DFT results

Formula & Space group & Case & Theory & Remark & Result \\
\hline
Sc$_3$Pt$_2$Sn$_3$(10$\bar{1}$0) slab & P$\bar{6}$2m & slab thickness = 6.4 Å & r²SCAN+SOC & doubtful: it includes the strain energy of another functional's geometry & γ$_{surf}$ 1.45 J/m² \\
Ti$_6$CrGa$_5$(001) slab & Immm & slab thickness = 12.0 Å & DFT-PBEsol & - & vacuum work function 4.36 eV \\
Ti2Ta & P6/mmm & (10-11) surface, 6.8 Å film & hybrid DFT (HSE06) & doubtful: the cells may differ in a second way, such as a distortion that only some of them made, so their differences needn't come from the stated change & density of states within about 0.2 eV of the Fermi energy 1.437 states/eV per atom \\
Ag$_2$BiO$_3$ & Pnn2 & bromine incorporated on the oxygen sublattice (Br$_\text{O}$) (site 1 of 3), 1 out of 12 & DFT (r2SCAN) & - & energy of substitution 0.31 eV \\
In2Ga4Te3S3 & Cm & - & r²SCAN+D3(BJ) & - & m$_e$* 0.32 m_0 \\
HfTi$_4$NbN$_6$ & P4mm & - & hybrid DFT (HSE06) & - & density of states within about 0.4 eV of the Fermi energy 0.325 states/eV per atom \\
InAl$_2$BAs$_4$ & R3m & - & HSE12 & - & calculated minimum vertical band gap 0.364 eV; harmonic average of the effective mass of holes over crystal directions 0.161 m_0 \\
Ta2WVS8 & P-6m2 & - & DFT (LDA) & doubtful & density of states within about 0.4 eV of the Fermi energy 0.519 states/eV per atom \\
TiMnAl2 & P4/mmm & - & DFT (r2SCAN) & - & lattice parameter along the a axis 2.780 Å; lattice parameter c 7.829 Å; theoretical density 4.304 g/cc; mean nearest-neighbour distance 2.704 Å; minimum distance between any two atoms 2.679 Å \\
Pd$_2$NiF$_8$(100) slab & C2/m & slab thickness = 8.9 Å & HISS & not the ground state & maximum site-projected spin moment 1.061 μ_B \\
Fe$_4$Co$_3$(0001) slab & R$\bar{3}$m & slab thickness = 17.0 Å & hybrid DFT (HSE06) & - & vacuum work function 3.96 eV \\
Mg$_4$Hf$_4$CuAg$_3$Zn$_4$ & P$\bar{4}$3m & - & DFT (r2SCAN) & doubtful & density of states within about 0.4 eV of the Fermi energy 0.360 states/eV per atom \\
rock-salt MgSe & Fm$\bar{3}$m & tellurium incorporated on the magnesium sublattice (Te$_\text{Mg}$), 1 out of 27 & DFT (r2SCAN) & - & energy of substitution 5.28 eV \\
Mg2ZnCdS4 & Cm & - & vdW-DF-C09 & doubtful: it includes the strain energy of another functional's geometry & enthalpy of mixing ΔH$_{mix}$ from the Cm end members MgCdS$_2$ and MgZnS$_2$ 0.915 meV per atom \\
β-Ge3N4 & P63/m & - & HISS & - & calculated widest DOS gap near the Fermi level E$_F$ 4.711 eV; calculated E$_{gap}$ (HOMO-LUMO) 4.711 eV \\
In$_2$SeS & P$\bar{3}$m1 & neutral indium vacancy (V$_\text{In}$) (next to 1 In and 3 Se), simulation box of 32 atoms & rev-vdW-DF2 & doubtful: the cell isn't fully relaxed & net spin magnetization integrated over the cell 0.888 μ_B; maximum site-projected spin moment 0.159 μ_B \\
TaTi$_5$Fe$_2$ & P$\bar{4}$m2 & - & DFT (r2SCAN) & - & density of states within about 0.4 eV of the Fermi energy 1.332 states/eV per atom \\
CoOs3Ga & Cm & - & optPBE-vdW & - & atomic volume 13.8 Å³/atom \\
SnGe9 & I-4m2 & Si substituting for Sn, 1 in 5 & DFT (LDA) & - & energy of substitution -0.22 eV \\
titanite-type CaGe$_2$O$_5$ & C2/c & - & r²SCAN+D3(BJ) & - & calculated widest DOS gap near the Fermi level E$_F$ 3.569 eV; calculated E$_{gap}$ (HOMO-LUMO) 3.569 eV \\
Ni$_6$Cu$_3$Sn$_2$Sb & P$\bar{3}$m1 & - & PET-OMat-S (machine-learned potential) & without LO-TO splitting & highest phonon wavenumber at q = 0 (without LO–TO splitting) 218 cm^-1 \\
In$_4$GaP$_2$As$_3$ & P1 & nitrogen incorporated on the phosphorus sublattice (N$_\text{P}$) (next to 1 Ga and 3 In), 1 out of 6 & PBEsol+D3(BJ) & - & calculated E$_{gap}$ (HOMO-LUMO) 0.000 eV \\
W$_3$ReSSe$_7$ & Pm & nitrogen incorporated on the selenium sublattice (N$_\text{Se}$) (site 5 of 7), doped with 14.3% nitrogen & hybrid DFT (HSE06) & - & net spin magnetization integrated over the cell 0.133 μ_B; maximum site-projected spin moment 0.095 μ_B \\
HfNb$_2$Sn(010) slab & P2$_1$/m & slab thickness = 7.2 Å & DFT-PBEsol & - & vacuum work function 3.96 eV \\